crystal, symmetry, theory, remark, result
MnFe₄As₄, I4/m, r2SCAN meta-GGA, the magnetic order is undecided, "largest atomic magnetic moment 3.42 μB; saturation magnetisation μ_0M_s 0.00 T; absolute DOS spin polarization at E_F 0.00 %; lowest energy among non-FM spin configurations, referenced to FM -3 meV per magnetic atom"
La₂UO₃Te₂, P4/nmm, r2SCAN meta-GGA, the magnetic order is undecided, "largest atomic magnetic moment 1.80 μB; saturation magnetisation μ_0M_s 0.14 T; absolute DOS spin polarization at E_F 32 %; lowest energy among non-FM spin configurations, referenced to FM 4 meV per magnetic atom"
FeGaCrO₄, P4₁22, r2SCAN+U, -, "largest atomic magnetic moment 3.46 μB; saturation magnetisation μ_0M_s 0.00 T; lowest energy among non-FM spin configurations, referenced to FM -28 meV per magnetic atom"
NiVTcO7, P-3, r2SCAN+U+rVV10, -, "largest atomic magnetic moment 1.68 μB; saturation magnetisation μ_0M_s 0.00 T; lowest energy among non-FM spin configurations, referenced to FM -1 meV per magnetic atom"
LiIr₂O₄, P2/m, r2SCAN meta-GGA, the magnetic order is undecided, "largest atomic magnetic moment 0.14 μB; saturation magnetisation μ_0M_s 0.00 T; absolute DOS spin polarization at E_F 0.00 %; lowest energy among non-FM spin configurations, referenced to FM -3 meV per magnetic atom"
V₃O₇, C2, r2SCAN meta-GGA, the magnetic order is undecided, "largest atomic magnetic moment 0.44 μB; saturation magnetisation μ_0M_s 0.11 T; absolute DOS spin polarization at E_F 100 %; lowest energy among non-FM spin configurations, referenced to FM 3 meV per magnetic atom"
Ca4Pb4FeAl3V4O24, P-43m, HSE06 hybrid DFT, -, "largest atomic magnetic moment 3.98 μB; saturation magnetisation μ_0M_s 0.00 T; lowest energy among non-FM spin configurations, referenced to FM -27 meV per magnetic atom"
Mg₂VO₄, I4₁/amd, r2SCAN+U, the magnetic order is undecided, "largest atomic magnetic moment 0.76 μB; saturation magnetisation μ_0M_s 0.16 T; lowest energy among non-FM spin configurations, referenced to FM 0.0 meV per magnetic atom"
CuTcO₄, P2₁/c, r2SCAN meta-GGA, -, largest atomic magnetic moment 0.49 μB; saturation magnetisation μ_0M_s 0.00 T
Fe₂RhBO₆, P2₁/c, r2SCAN+U, -, "largest atomic magnetic moment 3.88 μB; saturation magnetisation μ_0M_s 0.00 T; lowest energy among non-FM spin configurations, referenced to FM -135 meV per magnetic atom"
ThFeGaH2, P63/mmc, r2SCAN meta-GGA, -, "largest atomic magnetic moment 2.04 μB; saturation magnetisation μ_0M_s 0.47 T; absolute DOS spin polarization at E_F 26 %; lowest energy among non-FM spin configurations, referenced to FM 7.4 meV per magnetic atom"
Ru₃Zn₂Si, P-3m1, r2SCAN meta-GGA, -, "largest atomic magnetic moment 0.51 μB; saturation magnetisation μ_0M_s 0.21 T; absolute DOS spin polarization at E_F 34 %; lowest energy among non-FM spin configurations, referenced to FM 4 meV per magnetic atom"
V₃AuC₂, C2/m, r2SCAN meta-GGA, -, "largest atomic magnetic moment 1.05 μB; saturation magnetisation μ_0M_s 0.00 T; absolute DOS spin polarization at E_F 0.00 %; lowest energy among non-FM spin configurations, referenced to FM -8 meV per magnetic atom"
K₆Ir₂O₉, Cmcm, r2SCAN meta-GGA, -, "largest atomic magnetic moment 0.67 μB; saturation magnetisation μ_0M_s 0.00 T; lowest energy among non-FM spin configurations, referenced to FM -4 meV per magnetic atom"
Sc₇IrMo₈O₃₂, P1, r2SCAN+U, the magnetic order is undecided, largest atomic magnetic moment 1.03 μB; saturation magnetisation μ_0M_s 0.13 T
Ni₆RuPt₅, Pmmm, r2SCAN meta-GGA, -, "largest atomic magnetic moment 1.77 μB; saturation magnetisation μ_0M_s 0.70 T; absolute DOS spin polarization at E_F 62 %; lowest energy among non-FM spin configurations, referenced to FM 35 meV per magnetic atom"